formula, space group, method, bulk modulus B0 [GPa]
Cr4NiGaS8, "F-43m, cubic", PBEsol, 96
La6In3PSe2, "C2/m, monoclinic", MACE-MPA-0 (machine-learned potential), 50